First-principles data

Formula & Method & Result \\
\hline
HoMg(111) (Pm$\bar{3}$m)/AlF$_3$(0001) (R$\bar{3}$c) & r²SCAN+rVV10 & minimum atom–atom distance between film and substrate 2.04 Å; potential step due to the interface dipole -1.62 eV \\
TiN(100) (Fm$\bar{3}$m)/AgSbF$_6$(100) (Ia$\bar{3}$) & r²SCAN+rVV10 & minimum atom–atom distance between film and substrate 1.84 Å; potential step due to the interface dipole -2.20 eV \\
FeNi(100) (P4/mmm)/Si$_2$CN$_4$(100) (Aea2) & r²SCAN+rVV10 & minimum atom–atom distance between film and substrate 1.86 Å; potential step due to the interface dipole -0.70 eV \\
NbIr(101) (P4/mmm)/Ta$_3$N$_5$(110) (Cmcm) & r²SCAN+rVV10 & minimum atom–atom distance between film and substrate 2.06 Å; potential step due to the interface dipole 0.15 eV \\
TbZn(100) (Pm$\bar{3}$m)/HfO$_2$(001) (P4$_2$/nmc) & r²SCAN+rVV10 & minimum atom–atom distance between film and substrate 2.33 Å; potential step due to the interface dipole -1.09 eV \\
Ni$_3$Sn$_4$(100) (C2/m)/GaP(110) (F$\bar{4}$3m) & r²SCAN+rVV10 & minimum atom–atom distance between film and substrate 2.20 Å; potential step due to the interface dipole -0.77 eV \\
ZnGeAs$_2$(100) (I$\bar{4}$2d)/MgGeP$_2$(001) (I$\bar{4}$2d) & r²SCAN+rVV10 & d$_{min}$ across the interface 2.32 Å \\
Pm-3m ZrRh3(100) on I-42m Cu2ZnGeSe4(001) & r²SCAN+rVV10 & minimum atom–atom distance between film and substrate 2.42 Å; potential step due to the interface dipole 0.08 eV \\